At the r2SCAN level, oxygen-vacancy–chlorine complex near the interface of an amorphous Al2O3 film on amorphous InGaZnO4 (within non-crystalline Al2O3, 2.0 Å from interface no. 1) (remark: one site in one model; not checked against measurements) shows a Cl binding energy at fixed charge state q = +1 (free-atom reference, positive = bound) of 4.29 eV.
According to HSE06, a Si dangling bond (backed by three N) with added Cl near the interface of SiO2 on Si3N4 (within non-crystalline Si3N4, 6.8 Å from interface no. 1) (remark: one site in one model; the site was built around H, so may be tight; a lower structure may be missing; the passivant doesn't stay bonded at the defect; the defect moves or rebonds away from this site; not checked against measurements) has a Cl binding energy with EF at the valence band edge of a-Si3N4 (free-atom reference, positive = bound) of 1.09 eV.
According to r2SCAN, oxygen-vacancy–chlorine complex near the interface of an amorphous SiO2 film on amorphous InGaZnO4 (within non-crystalline InGaZnO4, 2.2 Å from interface no. 1) (remark: one site in one model; not checked against measurements) has a Cl binding energy at fixed charge state q = +1 (free-atom reference, positive = bound) of 4.55 eV.